Simulation summary

Compound	Space group	Theory	Surface energy weighted by Wulff facet area fractions [J m-2]	Relative area of the most exposed facet family in the Wulff construction [%]	Degree of flatness of the equilibrium particle shape	Elongation of the equilibrium crystal shape	Sphericity Ψ of the equilibrium particle shape	E_f of a 5 nm nanoparticle [eV atom⁻¹]
N2 W1 Y1	P-1	r2SCAN	1.28	32	1.063	1.2	0.84	-0.934